Computed values

solid Os(C7H8)(C6H8) (C7H8 has SMILES Cc1ccccc1, C6H8 has SMILES C1=CCCC=C1), molecular crystal, space group P-1, 2 formula units per primitive cell, hypothetical packing copied from the Ru analogue
functional: rev-vdW-DF2
mean Os-C bond length: 2.212 angstrom
closest approach of hydrogen atoms in different molecules: 2.11 angstrom
nearest C–H distance between neighboring molecules: 2.71 angstrom
closest approach of carbon atoms in different molecules: 3.45 angstrom